## CoNi4Si10 in I4/mmm
r²SCAN+rVV10 results
density of states within about 0.4 eV of the Fermi level: 0.193 states/eV per atom